Computed values

FePd2O6 (P-31m), sheet, 3 layers by rVV10 (remark: doubtful) → WF 7.12 eV
platinum nickel silicide Pt6Ni5Si (Cmmm), (010) surface plane, slab thickness = 5.8 Å by r2SCAN → WF 5.19 eV
hafnium zirconium tungsten carbide HfZrW2C4 (C2/m), (010) surface plane, slab thickness = 7.9 Å by PBEsol → WF 3.80 eV
Mo-Al compound MoAl (P4/nmm), (100) surface plane, slab thickness = 9.6 Å by vdW-DF-cx → WF 4.20 eV
Sr-La-Cu compound SrLa2Cu6 (P6/mmm), (10-10) surface plane, slab thickness = 12.8 Å by r2SCAN → WF 3.22 eV
Ta-In compound Ta3In, film with its surfaces parallel to the (110) planes, about 7 Å thick, with lead in place of the outermost indium by r2SCAN → WF 4.52 eV
Ag-In-Sn compound Ag2In2Sn (P4/mbm), (100) surface plane, slab thickness = 4.1 Å by HSE06 → WF 3.99 eV
Ba-Sr-Mg compound Ba5Sr4Mg (P4/mmm), (101) surface plane, slab thickness = 8.6 Å by r2SCAN → WF 2.42 eV
NaCl-type YSe(001) surface, slab thickness = 5.7 Å by PBEsol → WF 3.05 eV
Mg-Pd-Ga-Al compound Mg4Pd2GaAl (P-6m2), (11-20) surface plane, slab thickness = 10.9 Å by r2SCAN+SOC → WF 4.26 eV
Co7Ni2 (P-31m), (11-20) surface, 8.5 Å film by PBEsol → WF 4.70 eV
Ta4Nb4Mo (I4/mmm), (110) surface, 13.8 Å film by r2SCAN+SOC → WF 4.69 eV
Mg-Ir-Rh compound Mg6Ir2Rh, film with its surfaces parallel to the (0001) planes, about 8 Å thick, orientation given in the ordered crystal's axes, with mercury in place of the outermost magnesium by HISS → WF 4.18 eV
Hf-Ru-Co-Al compound HfRuCoAl (F-43m), (110) surface plane, slab thickness = 4.3 Å by HSE06 → WF 4.21 eV
Hf-Ir-Co compound Hf2IrCo2, film with its surfaces parallel to the (100) planes, about 10 Å thick, orientation given in the ordered crystal's axes, with ruthenium in place of the outermost cobalt by HSEsol → WF 3.74 eV
Sc-Ru-Ir-Al compound Sc3Ru2IrAl3 (P-62m), (10-10) surface plane, slab thickness = 17.6 Å by r2SCAN → WF 3.40 eV